{"formula": "rhombohedral Bi2Se3", "sg": "R-3m", "case": "C_Se defect (3-fold site), x_C = 4.76%", "xc": "r2SCAN+D3(BJ)", "unit-cell parameter a [Å]": 4.118, "c [Å]": 29.10, "mean distance between the dopant and its 3 nearest neighbours [Å]": 2.325, "atomic volume change ΔΩ/Ω0 [%]": -1.757}
{"formula": "NaSe2", "sg": "I-42d", "case": "Te_Se defect (4-fold site), on 1 of 32 sublattice sites", "xc": "vdW-DF-cx", "remark": "doubtful: it includes the strain energy of another functional's geometry", "energy of substitution [eV]": 0.30}